DFT results

HgSb2 (mercury antimonide) [P-3m1], (01-12) facet
functional: DFT (r2SCAN)
remark: perhaps lowered by a distortion
surface energy: 0.25 J/m²

BaPt5 intermetallic [P6/mmm], neutral vacant Pt site, μ_Pt at the Pt-rich limit
functional: DFT (r2SCAN)
formation energy: 0.95 eV